[HSE06 ΔSCF on r2SCAN geometries] amorphous indium-gallium oxide (1:2 In:Ga), O atom (neighbours Ga at 1.87 Å (which has 4 O), In at 2.06 Å (7 O), In at 2.18 Å (6 O); 3.84 Å from the defect) at an O vacancy (charge 0; the missing O was bonded to 1 In and 2 Ga; nearest metals Ga at 1.5 Å, In at 1.5 Å, Ga at 2.5 Å, Ga at 3.3 Å and In at 3.4 Å) (remark: not checked against measurements; a learned potential made the glass): core-level O 1s binding-energy shift (relative to its element's mean in the defect-free film) = 0.06 eV
[HSE06 ΔSCF on r2SCAN geometries] amorphous indium-gallium oxide (1:5 In:Ga), O atom (neighbours Ga at 1.84 Å (which has 4 O), Ga at 1.86 Å (5 O), Ga at 1.93 Å (4 O); 2.46 Å from the defect) at an O vacancy with two H 3.9 and 4.1 Å away (charge 0; as two H on metals; the missing O was bonded to 3 Ga; the metals nearest to the vacant site are Ga at 2.1 Å, Ga at 2.1 Å, Ga at 2.8 Å, Ga at 2.9 Å and Ga at 2.9 Å) (remark: not checked against measurements; a learned potential made the glass; includes a lasting rearrangement of the glass): core-level O 1s binding-energy shift (relative to its element's mean in the defect-free film) = -0.29 eV
[r2SCAN ΔSCF] amorphous InGaZnO_x (In/Ga/Zn molar ratio 2/3/1), O atom (neighbours Ga at 1.86 Å (which has 4 O), In at 2.08 Å (5 O), In at 2.09 Å (6 O)), non-defective cell, melt-quench realization 5 (remark: not checked against measurements; a learned potential made the glass): core-level O 1s binding-energy shift (relative to its element's mean in the defect-free film) = -0.19 eV
[r2SCAN ΔSCF] amorphous In-Zn oxide (In:Zn = 2:1), O atom (neighbours Zn at 1.99 Å (which has 4 O), In at 2.09 Å (5 O), In at 2.14 Å (5 O), In at 2.21 Å (6 O)), defect-free, quenched sample 6 (remark: not checked against measurements; a learned potential made the glass): core-level O 1s binding-energy shift (relative to its element's mean in the defect-free film) = 0.07 eV
[PBEsol ΔSCF on r2SCAN+rVV10 geometries] α-cristobalite SiO2(101) with 4.9 Q³ silanols/nm², O atom (in CH3O3S; bonded to S; accepting 2 H bonds from O) of the adsorbed product of the step OH* + MeSO3H → O3SMe* + H2O, adsorption density 0.61 nm⁻² (remark: not checked against measurements; the product may have lower forms): core-level O 1s binding-energy shift (relative to O bonded to S in gaseous MeSO3H) = -0.10 eV
[HSE06 ΔSCF on r2SCAN geometries] amorphous In-Zn oxide (In:Zn = 1:5), O atom (neighbours Zn at 1.94 Å (which has 4 O), Zn at 1.95 Å (3 O), Zn at 2.02 Å (4 O), Zn at 2.11 Å (4 O); 3.54 Å from the defect) at an O vacancy holding one H (charge -1; as H on metal; the missing O was bonded to 1 In and 3 Zn; nearest metals Zn at 1.9 Å, Zn at 2.0 Å, Zn at 2.1 Å, In at 2.6 Å and Zn at 3.1 Å) (remark: not checked against measurements; a learned potential made the glass; metals trap two of the electrons, and in HSE06 such forms are almost never as stable as charge +1; without the cell's charged background, about 0.2 eV higher per unit of positive charge): core-level O 1s binding-energy shift (relative to its element's mean in the defect-free film) = -0.31 eV
[LAK ΔSCF on r2SCAN geometries] amorphous gallium-zinc oxide (1:2 Ga:Zn), O atom (neighbours Ga at 1.86 Å (which has 4 O), Ga at 1.91 Å (3 O), Zn at 1.99 Å (4 O); 2.02 Å from the defect) at an O vacancy (charge 0; the missing O was bonded to 1 Ga and 3 Zn; nearest metals Ga at 1.4 Å, Zn at 2.0 Å, Zn at 2.4 Å, Zn at 2.5 Å and Ga at 3.4 Å) (remark: not checked against measurements; a learned potential made the glass; includes a lasting rearrangement of the glass): core-level O 1s binding-energy shift (relative to its element's mean in the defect-free film) = -0.36 eV
[r2SCAN ΔSCF on HSE06 geometries] SiO2 on GaN(1-100), O atom (bonded to 1 Si at 1.60 Å and 1 Ga at 1.84 Å with an angle of 130°; 5.0 Å from the defect's centre; 0.9 Å into the amorphous SiO2 from the interface) at an N vacancy (charge +1; 3.4 Å into the GaN from the interface) in a stack (remark: atoms' shifts narrowly missed their lab check; one small model of the interface): core-level O 1s binding-energy shift (relative to the same atom without the defect) = 0.56 eV